CS2 (carbon disulphide) (Cmce, no. 64), pressurized to 2 GPa by mBJ → electron band mass 1.35 m_0
InAuSc2 (P4/mmm, no. 123) by r2SCAN meta-GGA → E_f -0.7 eV per atom
AlGaCo (P42/mmc, no. 131) by BEEF-vdW → density of states N(E) averaged over approximately E_F ± 0.2 eV 0.523 states/eV per atom, shear modulus (VRH average) 68.71 GPa, E_VRH 172.4 GPa, C11 238.8 GPa, C12 22.63 GPa, C13 64.01 GPa
Ni2MgTe3 (P6322, no. 182), biaxial ε_∥ = +0.8%, (0001) plane by PBEsol+DMFT → maximum PM-phase persistent d-shell moment 0.236 μB, maximum instantaneous local moment of a d shell 1.008 μB, quasiparticle mass enhancement 1.616